DFT results

When atomic I adsorbed on hydroxylated α-Al2O3(0001), with 15.3 bridging OH per nm² (coverage of 0.73 nm⁻²) is calculated with r2SCAN+rVV10, the deformation energy of the surface is 0.11 eV, the interaction energy of the deformed adsorbate and surface is -0.97 eV, the nonlocal dispersion term of the adsorption energy is -0.19 eV and the zero-point energy change on adsorption is 0.01 eV. When EtCOOH adsorbed on diamond(100)-(2×1), with one H on each dimer atom (0.99 intact molecules per nm²) is calculated with r2SCAN+rVV10, the deformation energy of the surface is 0.00 eV, the deformation energy of the adsorbate is 0.00 eV, the interaction energy of the deformed adsorbate and surface is -0.38 eV and the nonlocal dispersion term of the adsorption energy is -0.28 eV. When C2H2 adsorbed on bare TiN(100) (coverage 0.86 per nm², intact) is calculated with r2SCAN+rVV10, the deformation energy of the surface is 1.26 eV, the deformation energy of the adsorbate is 2.75 eV, the interaction energy of the deformed adsorbate and surface is -4.98 eV, the nonlocal dispersion term of the adsorption energy is -0.18 eV, the zero-point energy change on adsorption is 0.03 eV and the highest harmonic wavenumber of the adsorbate is 2972 cm-1. When CH2 adsorbed on bare RuAl(110) (coverage 1.00 per nm², intact) is calculated with r2SCAN+rVV10, the deformation energy of the surface is 0.11 eV, the deformation energy of the adsorbate is 0.39 eV, the interaction energy of the deformed adsorbate and surface is -4.88 eV, the nonlocal dispersion term of the adsorption energy is -0.15 eV, the zero-point energy change on adsorption is 0.16 eV and the highest harmonic wavenumber of the adsorbate is 3002 cm-1. When Si(OEt)4 adsorbed on Si0.5Ge0.5(100)-(2×1), with one H on each dimer atom (coverage 0.82 per nm², intact) is calculated with r2SCAN+rVV10 (remark: one random arrangement of the alloy), the deformation energy of the surface is 0.01 eV, the deformation energy of the adsorbate is 0.02 eV, the interaction energy of the deformed adsorbate and surface is -0.59 eV and the nonlocal dispersion term of the adsorption energy is -0.48 eV. When SiH2(NMe2)2 adsorbed on hydroxylated monoclinic HfO2(-111), with 2.3 terminal OH and 2.3 bridging OH per nm² (coverage 0.76 per nm², intact) is calculated with r2SCAN+rVV10 (remark: a bond of the surface opens), the deformation energy of the surface is 1.29 eV, the deformation energy of the adsorbate is 1.69 eV, the interaction energy of the deformed adsorbate and surface is -4.50 eV and the nonlocal dispersion term of the adsorption energy is -0.70 eV. When Mo(NMe2)4 adsorbed on amorphous SiO2 with 4.1 OH per nm² (0.69 intact molecules per nm²) is calculated with r2SCAN+rVV10 (remark: one small patch, and a learned potential made the glass; the surface is metastable, as it has a lower form; at best metastable, as a reacted form is lower in r2SCAN+rVV10), the deformation energy of the surface is 0.35 eV, the deformation energy of the adsorbate is 0.27 eV, the interaction energy of the deformed adsorbate and surface is -1.99 eV and the nonlocal dispersion term of the adsorption energy is -0.57 eV. When WF₆ adsorbed at the bare (010) face of α-MoO₃ (0.77 intact molecules per nm²) is calculated with r2SCAN+rVV10, the deformation energy of the surface is 0.01 eV, the deformation energy of the adsorbate is 0.01 eV, the interaction energy of the deformed adsorbate and surface is -0.42 eV and the nonlocal dispersion term of the adsorption energy is -0.28 eV. When Hf(OEt)4 adsorbed on Ru(0001), with a full layer of H in fcc hollows (coverage 0.63 per nm², intact) is calculated with r2SCAN+rVV10 (remark: at best metastable, as a reacted form is lower in r2SCAN+rVV10), the deformation energy of the surface is 0.01 eV, the deformation energy of the adsorbate is 0.10 eV, the interaction energy of the deformed adsorbate and surface is -1.17 eV and the nonlocal dispersion term of the adsorption energy is -0.88 eV. When Hf(NEt2)4 adsorbed on Si(100)-(2×1), with one Cl on each dimer atom (0.42 intact molecules per nm²) is calculated with r2SCAN+rVV10 (remark: the gap nearly closes, so it's sensitive to the cell and method), the deformation energy of the surface is 0.01 eV, the deformation energy of the adsorbate is 0.09 eV, the interaction energy of the deformed adsorbate and surface is -0.81 eV and the nonlocal dispersion term of the adsorption energy is -0.62 eV. We ran r2SCAN+rVV10 on AlMe2Cl adsorbed on a free monolayer of WSe2 (0.66 intact molecules per nm²) and found that its deformation energy of the surface is 0.01 eV, its deformation energy of the adsorbate is 0.12 eV, its interaction energy of the deformed adsorbate and surface is -0.70 eV and its nonlocal dispersion term of the adsorption energy is -0.34 eV. When PH3 adsorbed on hydroxylated hexagonal La2O3(0001), with 10.0 OH per nm² (coverage 0.83 per nm², intact) is calculated with r2SCAN+rVV10 (remark: one of several forms of this termination; the surface is metastable, as it has a lower form; a bond of the surface opens), the deformation energy of the surface is 0.08 eV, the deformation energy of the adsorbate is 0.01 eV, the interaction energy of the deformed adsorbate and surface is -0.48 eV, the nonlocal dispersion term of the adsorption energy is -0.19 eV, the zero-point energy change on adsorption is 0.05 eV and the highest harmonic wavenumber of the adsorbate is 2425 cm-1. When atomic O adsorbed on bare CoSi2(111), ending in a Si-Co-Si trilayer (coverage of 0.91 nm⁻²) is calculated with r2SCAN+rVV10 (remark: a bond of the surface opens), the deformation energy of the surface is 0.51 eV, the interaction energy of the deformed adsorbate and surface is -6.39 eV, the nonlocal dispersion term of the adsorption energy is -0.14 eV, the zero-point energy change on adsorption is 0.08 eV and the highest harmonic wavenumber of the adsorbate is 673 cm-1. We ran r2SCAN+rVV10 on ZrCp(NMe2)3 adsorbed on bare Mo(110) (0.89 intact molecules per nm²) and found that its deformation energy of the surface is 0.53 eV, its deformation energy of the adsorbate is 1.78 eV, its interaction energy of the deformed adsorbate and surface is -5.87 eV and its nonlocal dispersion term of the adsorption energy is -1.41 eV. When HF adsorbed on 4H-SiC(000-1), with one H on each top C atom (coverage 1.02 per nm², intact) is calculated with r2SCAN+rVV10, the deformation energy of the surface is 0.02 eV, the deformation energy of the adsorbate is 0.01 eV, the interaction energy of the deformed adsorbate and surface is -0.23 eV, the nonlocal dispersion term of the adsorption energy is -0.07 eV, the zero-point energy change on adsorption is 0.04 eV and the highest harmonic wavenumber of the adsorbate is 3924 cm-1. We ran r2SCAN+rVV10 on AlMe3 adsorbed on GaAs(100)-(2×2), ending in As dimers with one H each (coverage 0.78 per nm², intact) and found that its deformation energy of the surface is 0.06 eV, its deformation energy of the adsorbate is 0.18 eV, its interaction energy of the deformed adsorbate and surface is -1.14 eV and its nonlocal dispersion term of the adsorption energy is -0.34 eV.